AgIn3Sn2 [Cmmm] by DFT-r2SCAN → E_form 0.1 eV atom⁻¹
C12H12Cl2N4O4Pd [Cc] by r²SCAN+rVV10 → E_form -0.2 eV atom⁻¹
Li4ZnN3H3 [Imm2] by DFT-r2SCAN → E_form -0.5 eV atom⁻¹
KTl2InBr6 [R-3] by r²SCAN+rVV10 → E_form -1.2 eV atom⁻¹